First-principles data

r2SCAN run on MgSc (P4/nmm) finished: plasma frequency = 3.84 eV, rms Fermi velocity = 4.83 ×10⁵ m/s, resistivity times mean free path = 17.9 ×10⁻¹⁶ Ω m², lowest plasma frequency = 2.35 eV, highest plasma frequency = 4.39 eV, resistivity times mean free path along best axis = 14.1 ×10⁻¹⁶ Ω m²